Computed values

When Y2Ag5Si2 [P4/mmm] (fixed Y2Pd5Si2 cell) is calculated with r2SCAN, the bulk modulus is 163 GPa.
When MnFePtCo [Imm2] is calculated with PBEsol, the bulk modulus is 188 GPa.